{"formula": "bare anatase TiO2(001)", "case": "etch step CF3I(g) → CF3 (on 1 O and 1 Ti) + I (on 1 Ti), with the surface's Ti-O parted (CF3I breaking its C-I bond), 1.28 nm² cell", "xc": "r2SCAN+rVV10", "remark": "the surface is metastable, as it has a lower form", "Bader charge of the reacting Ti at the TS [e]": 2.22, "Bader charge of the reacting O at the TS [e]": -0.92, "Bader charge of the reacting C at the TS [e]": 2.18, "Bader charge of the reacting I at the TS [e]": -0.26}